When a film of trigonal Ge₂Sb₂Te₅(0001) on trigonal CaMg₂N₂(0001) is calculated with r²SCAN+rVV10 with HSE06 band edges, the ΔE_v (Ge₂Sb₂Te₅ relative to CaMg₂N₂) is 0.14 eV and the ΔE_c (Ge₂Sb₂Te₅ relative to CaMg₂N₂) is -2.83 eV.

We ran r²SCAN+rVV10 with HSE06 band edges on a film of tetragonal AlInAs₂(112) [zincblende (110)] on cubic CdSe(110), fit 2 (remark: not checked against measurements) and found that its ΔE_v (AlInAs₂ relative to CdSe) is 0.62 eV and its ΔE_c (AlInAs₂ relative to CdSe) is 0.63 eV.